Relaxed structures from a DFT study of these cases, among others:
- the reaction OH(surface) + HBr(g) → Br(surface) + H2O(g) on hydroxylated wurtzite ZnO(0001), with 5.6 bridging OH per nm², after replacing 0.9 OH per nm² by Br
- the reaction OH(surface) + 1/2 Br2(g) → Br(surface) + 1/2 O2(g) + 1/2 H2(g) on hydroxylated wurtzite ZnO(0001), with 5.6 bridging OH per nm², after replacing 0.9 OH per nm² by Br
- the reaction OH(surface) + HBr(g) → Br(surface) + H2O(g) on hydroxylated wurtzite ZnO(0001), with 5.6 bridging OH per nm², after replacing 1.8 OH per nm² by Br
- the reaction OH(surface) + 1/2 Br2(g) → Br(surface) + 1/2 O2(g) + 1/2 H2(g) on hydroxylated wurtzite ZnO(0001), with 5.6 bridging OH per nm², after replacing 1.8 OH per nm² by Br
- the removal of one surface atom as ZnBr2(g) on hydroxylated wurtzite ZnO(0001), with 5.6 bridging OH per nm², after replacing 1.8 OH per nm² by Br
- the reaction OH(surface) + HBr(g) → Br(surface) + H2O(g) on hydroxylated wurtzite ZnO(0001), with 5.6 bridging OH per nm², after replacing 3.7 OH per nm² by Br
- the reaction OH(surface) + 1/2 Br2(g) → Br(surface) + 1/2 O2(g) + 1/2 H2(g) on hydroxylated wurtzite ZnO(0001), with 5.6 bridging OH per nm², after replacing 3.7 OH per nm² by Br
- the removal of one surface atom as ZnBr2(g) on hydroxylated wurtzite ZnO(0001), with 5.6 bridging OH per nm², after replacing 3.7 OH per nm² by Br

They can include metastable forms and reference structures, such as a clean host or a free molecule. Learned potentials proposed many of the starting structures, and made any amorphous part.

The surface at one coverage (BrH11O53Zn48), relaxed in r2SCAN+rVV10 with the first 54 atoms held:
113
Lattice="11.174 0 0 -5.587 9.677 0 0 0 31" pbc="T T F"
H 0.863 1.576 2
H 6.45 1.576 2
H 0.863 4.802 2
H 6.45 4.801 2
H 0.863 8.027 2
H 6.45 8.027 2
O 0.86 1.577 2.964
O 6.447 1.577 2.964
O 3.672 3.197 2.997
O 9.259 3.197 2.997
O 0.86 4.803 2.964
O 6.447 4.803 2.964
O -1.915 6.423 2.997
O 3.672 6.423 2.997
O 0.86 8.028 2.964
O 6.447 8.029 2.964
O -1.915 9.648 2.997
O 3.672 9.649 2.997
Zn 4.475 1.585 3.592
Zn 10.062 1.585 3.592
Zn 1.898 3.19 3.626
Zn 7.486 3.19 3.626
Zn -1.112 4.81 3.592
Zn 4.475 4.81 3.592
Zn -3.689 6.416 3.626
Zn 1.899 6.416 3.626
Zn -1.112 8.036 3.592
Zn 4.475 8.036 3.592
Zn -3.689 9.642 3.626
Zn 1.898 9.642 3.626
O 4.606 1.587 5.586
O 10.193 1.587 5.586
O 1.751 3.179 5.559
O 7.339 3.179 5.559
O -0.981 4.812 5.586
O 4.606 4.812 5.586
O 1.752 6.405 5.559
O 7.339 6.405 5.559
O -0.981 8.038 5.586
O 4.606 8.038 5.586
O -3.836 9.63 5.559
O 1.751 9.63 5.559
Zn 3.638 3.2 6.166
Zn 9.225 3.2 6.166
Zn -1.949 6.425 6.166
Zn 3.638 6.425 6.166
Zn -1.949 9.651 6.166
Zn 3.638 9.651 6.166
Zn 0.864 1.565 6.272
Zn 6.451 1.565 6.272
Zn 0.864 4.791 6.272
Zn 6.451 4.79 6.272
Zn 0.864 8.016 6.272
Zn 6.451 8.016 6.272
O 9.183 3.151 8.142
O 3.584 6.428 8.124
O 3.617 9.619 8.114
O -1.943 9.666 8.134
O 0.863 1.581 8.228
O 6.468 1.568 8.222
O 3.589 3.235 8.15
O 0.839 4.759 8.204
O -1.994 6.433 8.15
O 0.868 8.02 8.194
O 6.502 8.037 8.237
O 6.465 4.807 8.272
Zn 4.563 1.622 8.71
Zn -1.055 4.791 8.703
Zn 4.575 8.024 8.707
Zn 10.136 1.534 8.772
Zn 4.541 4.847 8.753
Zn -1.008 8.039 8.756
Zn 1.829 0.002 8.889
Zn 7.38 3.162 8.92
Zn 1.737 6.388 8.865
Zn 1.807 9.606 8.894
Zn 1.765 3.187 8.951
Zn 7.385 6.428 8.957
O -1.17 4.761 10.629
O 4.659 7.947 10.632
O 10.079 1.431 10.708
O 4.573 1.739 10.655
O 4.526 4.953 10.724
O -0.987 8.06 10.688
O 1.653 6.289 10.791
O 1.827 9.59 10.829
O 1.935 0.068 10.871
O 1.765 3.18 10.944
O 7.362 3.133 10.957
O 7.375 6.448 11.052
Zn 3.833 0.042 11.327
Zn 9.299 3.095 11.333
Zn 3.656 3.303 11.327
Zn 3.502 6.529 11.317
Zn 6.368 1.449 11.421
Zn 6.36 4.775 11.394
Zn -1.821 6.446 11.355
Zn 6.431 8.189 11.378
Zn 3.698 9.447 11.518
Zn 0.689 1.562 11.589
Zn 0.61 4.767 11.552
Zn 0.837 7.976 11.713
O 5.389 0.098 12.69
O -0.311 3.15 12.7
O -0.283 6.373 12.727
O 2.797 7.882 12.711
O 5.558 9.54 12.71
Br 5.141 3.706 13.468
H 5.271 0.355 13.61
H -0.422 3.172 13.654
H -0.409 6.33 13.678
H 2.936 7.767 13.655
H 5.564 9.462 13.668

The surface at one coverage (Br2H10O52Zn48), relaxed in r2SCAN+rVV10 with the first 54 atoms held:
112
Lattice="11.174 0 0 -5.587 9.677 0 0 0 31" pbc="T T F"
H 0.863 1.576 2
H 6.45 1.576 2
H 0.863 4.802 2
H 6.45 4.801 2
H 0.863 8.027 2
H 6.45 8.027 2
O 0.86 1.577 2.964
O 6.447 1.577 2.964
O 3.672 3.197 2.997
O 9.259 3.197 2.997
O 0.86 4.803 2.964
O 6.447 4.803 2.964
O -1.915 6.423 2.997
O 3.672 6.423 2.997
O 0.86 8.028 2.964
O 6.447 8.029 2.964
O -1.915 9.648 2.997
O 3.672 9.649 2.997
Zn 4.475 1.585 3.592
Zn 10.062 1.585 3.592
Zn 1.898 3.19 3.626
Zn 7.486 3.19 3.626
Zn -1.112 4.81 3.592
Zn 4.475 4.81 3.592
Zn -3.689 6.416 3.626
Zn 1.899 6.416 3.626
Zn -1.112 8.036 3.592
Zn 4.475 8.036 3.592
Zn -3.689 9.642 3.626
Zn 1.898 9.642 3.626
O 4.606 1.587 5.586
O 10.193 1.587 5.586
O 1.751 3.179 5.559
O 7.339 3.179 5.559
O -0.981 4.812 5.586
O 4.606 4.812 5.586
O 1.752 6.405 5.559
O 7.339 6.405 5.559
O -0.981 8.038 5.586
O 4.606 8.038 5.586
O -3.836 9.63 5.559
O 1.751 9.63 5.559
Zn 3.638 3.2 6.166
Zn 9.225 3.2 6.166
Zn -1.949 6.425 6.166
Zn 3.638 6.425 6.166
Zn -1.949 9.651 6.166
Zn 3.638 9.651 6.166
Zn 0.864 1.565 6.272
Zn 6.451 1.565 6.272
Zn 0.864 4.791 6.272
Zn 6.451 4.79 6.272
Zn 0.864 8.016 6.272
Zn 6.451 8.016 6.272
O 3.593 3.172 8.13
O 9.186 3.19 8.146
O 3.596 6.368 8.147
O 3.639 9.62 8.131
O -1.968 9.67 8.126
O 0.853 1.592 8.189
O 6.509 1.57 8.234
O 0.845 4.83 8.203
O -1.98 6.476 8.152
O 0.855 8.011 8.234
O 6.456 8.018 8.214
O 6.468 4.803 8.267
Zn 4.59 1.585 8.723
Zn -1.049 4.829 8.707
Zn 4.554 7.988 8.716
Zn 10.153 1.574 8.759
Zn 4.546 4.758 8.758
Zn -1.035 8.086 8.808
Zn -3.808 9.667 8.848
Zn 1.744 3.205 8.875
Zn 7.391 3.186 8.947
Zn 1.774 6.402 8.937
Zn 7.388 6.442 8.925
Zn 1.823 9.597 8.883
O -1.146 4.87 10.634
O 10.145 1.55 10.687
O 4.705 1.623 10.659
O 4.539 4.629 10.729
O 4.548 7.867 10.658
O 1.75 0.006 10.775
O 1.675 3.279 10.802
O -1.073 8.227 10.771
O 1.788 6.383 10.926
O 1.903 9.521 10.857
O 7.396 3.194 11.021
O 7.385 6.488 10.958
Zn 3.527 3.05 11.333
Zn 3.673 6.283 11.338
Zn 3.804 9.563 11.342
Zn 3.596 0.169 11.415
Zn 6.491 1.463 11.402
Zn -1.813 3.186 11.356
Zn 6.373 4.846 11.408
Zn -1.857 6.526 11.366
Zn 6.339 8.14 11.436
Zn 0.632 4.811 11.561
Zn 0.746 7.99 11.579
Zn 0.801 1.614 11.715
O 2.816 1.64 12.674
O -0.27 3.23 12.717
O -0.274 6.456 12.689
O 5.378 9.521 12.68
Br 5.175 5.936 13.444
Br 5.943 0.232 13.526
H 3.099 1.627 13.594
H -0.348 6.561 13.641
H 5.257 9.311 13.611
H -0.393 3.282 13.668

The surface at one coverage (Br4H8O50Zn48), relaxed in r2SCAN+rVV10 with the first 54 atoms held:
110
Lattice="11.174 0 0 -5.587 9.677 0 0 0 31" pbc="T T F"
H 0.863 1.576 2
H 6.45 1.576 2
H 0.863 4.802 2
H 6.45 4.801 2
H 0.863 8.027 2
H 6.45 8.027 2
O 0.86 1.577 2.964
O 6.447 1.577 2.964
O 3.672 3.197 2.997
O 9.259 3.197 2.997
O 0.86 4.803 2.964
O 6.447 4.803 2.964
O -1.915 6.423 2.997
O 3.672 6.423 2.997
O 0.86 8.028 2.964
O 6.447 8.029 2.964
O -1.915 9.648 2.997
O 3.672 9.649 2.997
Zn 4.475 1.585 3.592
Zn 10.062 1.585 3.592
Zn 1.898 3.19 3.626
Zn 7.486 3.19 3.626
Zn -1.112 4.81 3.592
Zn 4.475 4.81 3.592
Zn -3.689 6.416 3.626
Zn 1.899 6.416 3.626
Zn -1.112 8.036 3.592
Zn 4.475 8.036 3.592
Zn -3.689 9.642 3.626
Zn 1.898 9.642 3.626
O 4.606 1.587 5.586
O 10.193 1.587 5.586
O 1.751 3.179 5.559
O 7.339 3.179 5.559
O -0.981 4.812 5.586
O 4.606 4.812 5.586
O 1.752 6.405 5.559
O 7.339 6.405 5.559
O -0.981 8.038 5.586
O 4.606 8.038 5.586
O -3.836 9.63 5.559
O 1.751 9.63 5.559
Zn 3.638 3.2 6.166
Zn 9.225 3.2 6.166
Zn -1.949 6.425 6.166
Zn 3.638 6.425 6.166
Zn -1.949 9.651 6.166
Zn 3.638 9.651 6.166
Zn 0.864 1.565 6.272
Zn 6.451 1.565 6.272
Zn 0.864 4.791 6.272
Zn 6.451 4.79 6.272
Zn 0.864 8.016 6.272
Zn 6.451 8.016 6.272
O 3.619 6.403 8.13
O -1.961 6.452 8.136
O -1.961 9.61 8.135
O 3.619 9.659 8.13
O 0.847 1.565 8.219
O 6.456 1.608 8.237
O 3.607 3.163 8.153
O 9.194 3.222 8.154
O 0.868 4.768 8.237
O 6.434 4.811 8.219
O 0.933 8.026 8.227
O 6.425 8.027 8.19
Zn 4.551 1.546 8.752
Zn 10.125 1.588 8.776
Zn -1.036 4.839 8.752
Zn 4.537 4.796 8.775
Zn -0.964 8.031 8.753
Zn 4.542 8.031 8.772
Zn 1.787 3.143 8.907
Zn 7.373 3.232 8.908
Zn 1.817 6.379 8.895
Zn 7.364 6.44 8.855
Zn -3.81 9.613 8.856
Zn 1.817 9.674 8.894
O 4.533 1.439 10.715
O 10.063 1.647 10.721
O 4.476 4.733 10.719
O -1.054 4.942 10.716
O -0.8 8.03 10.711
O 4.498 8.029 10.688
O 7.373 6.473 10.793
O -3.801 9.585 10.794
O 7.4 0.103 10.876
O 1.775 3.056 10.924
O 7.361 3.324 10.925
O 1.813 6.277 10.877
Zn 6.372 1.674 11.402
Zn 3.683 3.091 11.37
Zn 9.27 3.29 11.369
Zn 0.785 4.705 11.402
Zn -1.95 6.556 11.353
Zn 1.012 8.029 11.424
Zn -1.95 9.504 11.353
Zn 0.718 1.44 11.482
Zn 6.305 4.941 11.48
Zn 3.718 6.428 11.518
Zn 3.717 9.629 11.521
Zn 6.305 8.029 11.64
O 11.032 0.02 12.686
O 5.444 6.358 12.685
Br 5.21 2.776 13.411
Br -0.372 3.6 13.41
Br -2.342 8.029 13.403
Br 2.365 8.033 13.482
H 10.983 0.092 13.643
H 5.394 6.284 13.643

The surface at one coverage (Br6H6O48Zn48), relaxed in r2SCAN+rVV10 with the first 54 atoms held:
108
Lattice="11.174 0 0 -5.587 9.677 0 0 0 31" pbc="T T F"
H 0.863 1.576 2
H 6.45 1.576 2
H 0.863 4.802 2
H 6.45 4.801 2
H 0.863 8.027 2
H 6.45 8.027 2
O 0.86 1.577 2.964
O 6.447 1.577 2.964
O 3.672 3.197 2.997
O 9.259 3.197 2.997
O 0.86 4.803 2.964
O 6.447 4.803 2.964
O -1.915 6.423 2.997
O 3.672 6.423 2.997
O 0.86 8.028 2.964
O 6.447 8.029 2.964
O -1.915 9.648 2.997
O 3.672 9.649 2.997
Zn 4.475 1.585 3.592
Zn 10.062 1.585 3.592
Zn 1.898 3.19 3.626
Zn 7.486 3.19 3.626
Zn -1.112 4.81 3.592
Zn 4.475 4.81 3.592
Zn -3.689 6.416 3.626
Zn 1.899 6.416 3.626
Zn -1.112 8.036 3.592
Zn 4.475 8.036 3.592
Zn -3.689 9.642 3.626
Zn 1.898 9.642 3.626
O 4.606 1.587 5.586
O 10.193 1.587 5.586
O 1.751 3.179 5.559
O 7.339 3.179 5.559
O -0.981 4.812 5.586
O 4.606 4.812 5.586
O 1.752 6.405 5.559
O 7.339 6.405 5.559
O -0.981 8.038 5.586
O 4.606 8.038 5.586
O -3.836 9.63 5.559
O 1.751 9.63 5.559
Zn 3.638 3.2 6.166
Zn 9.225 3.2 6.166
Zn -1.949 6.425 6.166
Zn 3.638 6.425 6.166
Zn -1.949 9.651 6.166
Zn 3.638 9.651 6.166
Zn 0.864 1.565 6.272
Zn 6.451 1.565 6.272
Zn 0.864 4.791 6.272
Zn 6.451 4.79 6.272
Zn 0.864 8.016 6.272
Zn 6.451 8.016 6.272
O 9.191 3.142 8.132
O 3.604 6.47 8.132
O -1.892 9.643 8.133
O 3.623 9.644 8.139
O 0.877 1.593 8.225
O 6.447 1.565 8.205
O 3.605 3.203 8.163
O 0.857 4.77 8.226
O 6.444 4.83 8.226
O -1.982 6.408 8.163
O 0.861 8.037 8.205
O 6.463 8.007 8.225
Zn -1.054 4.763 8.724
Zn 4.533 4.848 8.724
Zn 4.578 1.602 8.805
Zn 10.152 1.552 8.806
Zn 7.352 3.182 8.842
Zn 1.765 6.419 8.842
Zn -1.008 8.008 8.806
Zn 4.565 8.059 8.807
Zn -3.745 9.639 8.757
Zn 1.793 3.188 8.94
Zn 7.38 6.414 8.941
Zn 1.796 9.639 8.893
O -1.115 4.642 10.666
O 4.473 4.966 10.666
O -3.617 9.64 10.69
O 10.223 1.509 10.761
O 4.594 1.674 10.761
O 7.273 3.216 10.789
O 1.686 6.387 10.788
O -0.992 7.933 10.762
O 4.634 8.099 10.763
O 1.783 9.641 10.84
O 1.778 3.188 10.997
O 7.365 6.417 10.997
Zn 0.891 1.463 11.419
Zn 9.164 3.073 11.38
Zn 3.714 3.291 11.423
Zn 0.716 4.811 11.418
Zn 6.304 4.793 11.418
Zn -1.873 6.316 11.424
Zn 3.577 6.534 11.38
Zn -4.697 8.141 11.42
Zn -1.802 9.642 11.37
Zn 6.438 1.565 11.588
Zn 0.852 8.039 11.59
Zn 3.632 9.643 11.603
Br 8.487 1.885 13.408
Br 5.09 3.897 13.436
Br -0.5 5.707 13.437
Br 2.895 7.714 13.41
Br -4.881 9.64 13.436
Br -0.434 9.642 13.398
